DFT results

## Sr0.75Y0.25PtSn (Pnma), random alloy
r2SCAN results
ΔEf: -0.98 eV per atom

## YTe3 (yttrium tritelluride) (Cmcm, orthorhombic)
r²SCAN+rVV10 results
ΔEf: -1.08 eV per atom